DFT results

Within RPA@r2SCAN, Nb2 S1 Se1 Te2 in P3m1 (P3m1 order with 31% unlike pairs) is found to have an energy relative to the P3m1 order with 8% unlike pairs of -2.030 meV/atom.